1. RhNiTe [F$\bar{4}$3m]: SOGGA volume 17.1 Å3/atom
2. Sn$_3$S$_4$Se$_2$, sheet: PBEsol CBM depth below vacuum 5.22 eV
3. SbGa$_3$N$_2$As$_2$ [Cm], at p = 3 GPa: r2SCAN electronic DOS in a window of about ±0.2 eV centered on the Fermi energy 0.193 states/eV per atom
4. ZrNiCoSi$_2$ [F222]: r2SCAN+rVV10 electronic DOS in a window of about ±0.4 eV centered on the Fermi energy 0.623 states/eV per atom
5. CoFe8Pt3 [P2/m]: PBEsol electronic DOS in a window of about ±0.4 eV centered on the Fermi energy 1.163 states/eV per atom, spin polarization near the Fermi level -24.83 %, maximum atom-resolved spin moment 2.660 Bohr magnetons
6. CrMo$_2$NbN$_2$ [P4mm]: HSE06 (remark: doubtful) calculated bandgap energy 0.00 eV
7. TiIn$_2$CoO$_6$ [R3], (0001) plane strained biaxially by +1.5%: HSE06 magnetization M 0.30 Bohr magnetons per atom
8. AlGa$_2$NiCu$_2$Ti$_3$ [Amm2]: SevenNet-0 (machine-learned potential) Hill shear modulus 25.45 GPa, VRH Young's modulus 71.24 GPa, isotropic Poisson ratio (VRH) 0.400, longitudinal wave velocity of the polycrystalline aggregate 4.891 km/s, transverse wave speed c$_T$ in a polycrystalline solid 1.998 km/s, Debye characteristic temperature from elastic data 277.1 K
9. nitronium nitrate (nitric anhydride) [P6$_3$/mmc], at p = 2 GPa: HSE06+D3 a-axis lattice constant 5.358 angstrom, lattice parameter c 6.253 angstrom, ρ 2.308 g cm⁻³, average nearest-neighbor distance ⟨d$_{NN}$⟩ 1.194 angstrom, minimum first-shell distance around N 1.122 angstrom, longest N bond length in the first coordination shell 1.249 angstrom [experiment: N2O5 (P63/mmc) at ambient pressure: a = 5.45, c = 6.66 Å (293 K); N2O5 (solid, P63/mmc) at ambient pressure: density 2000 kg/m³ (298 K)]
10. ordered Rb$_{1.5}$Na$_{0.5}$S [P$\bar{4}$m2], cell parameters taken from Cs$_3$NaS$_2$: r2SCAN average nearest-neighbor distance ⟨d$_{NN}$⟩ 3.395 angstrom, mean first-shell distance at the Rb site 3.690 angstrom
11. Al$_6$NiRhCo$_4$ [Imm2], [001] axis strained uniaxially by +0.5%: r2SCAN (remark: doubtful) strain energy E$_s$ 0.213 meV per atom, longitudinal stress in uniaxial tension (+) or compression (−) 1.362 GPa
12. MoPt2Se5Te [Cm], +1.5% uniaxial strain along [010]: rev-vdW-DF2 volume 23.1 Å3/atom
13. C$_9$H$_9$ClO$_3$ [P2$_1$]: HSE06+D3(BJ) calculated min. direct gap 4.343 eV, harmonic mean of the directional hole effective masses 2.645 m₀
14. ordered W$_{1.5}$Mo$_{1.5}$Ni [P4mm]: PBEsol enthalpy of formation 0.13 eV atom⁻¹
15. ReMo2Se4Te2 [P3m1]: HSEsol (remark: doubtful) maximum atom-resolved spin moment 0.931 Bohr magnetons
16. AgAu [Pm$\bar{3}$m]: PBEsol electronic DOS in a window of about ±0.2 eV centered on the Fermi energy 0.292 states/eV per atom, total energy with respect to the I41/amd structure 53.25 meV per atom